Computed values

At the MPB, on r2SCAN with the gap of HSE06 level, orthorhombic AgAlTeS (#24) shows a minimum pitch between two waveguides at 1310 nm of 1361 nm.